Calculations on Sc substituting for Ta (site 1 of 2) in TiTa2NbC4 [P4mm] (1 in 8) with AM05 (remark: doubtful: it includes the strain energy of another functional's geometry) yield a substitutional energy of -0.3 eV. With PET-MAD-S 1.6 (machine-learned potential), we obtain for Ge incorporated on the Tl sublattice in TlLi$_3$ [Fm$\bar{3}$m, no. 225] (1 in every 8 substituted) a substitutional energy of -0.3 eV.